Simulation summary

formula; space group; system; theory; result
cubic Ca3SbBr3; Pm-3m; neutral vacant bromine site (VBr), calculated in a cell of 28 atoms; PBEsol; "calculated largest eigenvalue gap in the neighborhood of the Fermi level 1.141 eV; calculated HOMO-LUMO gap 0.158 eV"
tetragonal Ru2WTa3; P4/mmm; neutral ruthenium-on-tantalum antisite defect (RuTa) (14-fold site), 24-atom cell, μ_i = μ_i(pure element); r2SCAN+D3(BJ); energy of formation 1.3 eV
monoclinic ZrHf2Sc3N6; C2/m; neutral scandium-on-hafnium antisite defect (ScHf), calculated in a cell of 36 atoms; PBEsol; electronic DOS in a window of about ±0.4 eV centered on the Fermi energy 0.214 states/eV per atom
monoclinic Cu2Ni7La3; C2/m; (100) face, 12.3 Å thick film; PBEsol; electronic DOS in a window of about ±0.2 eV centered on the Fermi energy 0.665 states/eV per atom